| Compound | Case | Method | Remark | Thermodynamic threshold (T = 0 K) [eV] |
|---|---|---|---|---|
| gas-phase dissociative electron attachment e⁻ + Si(nBu)F2 → SiF2 + nBu⁻ | - | PBE0-D3(BJ)//ωB97X-D3(BJ) | not checked against measurements | 1.95 |
| electron-attachment-induced CO loss from gas-phase Mo(C₄H₆)(CO) giving Mo(C₄H₆)⁻ | ligand: butadiene | PBE0-D3(BJ)//ωB97X-D3(BJ) | not checked against measurements; a ground state's spin is unsure | 1.58 |
| gas-phase dissociative ionization e⁻ + SnMe3F → SnMe2F + CH3⁺ + 2 e⁻ | - | r2SCAN-D4//ωB97X-D3(BJ) | not checked against measurements | 12.82 |
| I⁻ + CClBr⁺ ion-pair channel of gas-phase CClBrI under electron impact | - | r2SCAN-D4//ωB97X-D3(BJ) | not checked against measurements | 7.56 |
| the gas-phase dissociative ionization e⁻ + ScH(vinyl)2 → ScH(vinyl)⁺ + C2H3 + 2 e⁻ | - | r2SCAN-D4//ωB97X-D3(BJ) | not checked against measurements | 9.41 |
| gas-phase dissociative ionization e⁻ + SiH3(SMe) → SiH2(SMe)⁺ + H + 2 e⁻ | - | r2SCAN-D4//ωB97X-D3(BJ) | not checked against measurements | 10.67 |
| gas-phase dissociative electron attachment e⁻ + Mo(acac) → Mo + acac⁻ | acac: acetylacetonato | r2SCAN-D4//ωB97X-D3(BJ) | not checked against measurements; a ground state's spin is unsure | 0.35 |
| reaction P(CF₃)(g) + e⁻ → P⁻(g) + CF₃(g) | - | r2SCAN-D4//ωB97X-D3(BJ) | not checked against measurements | 1.79 |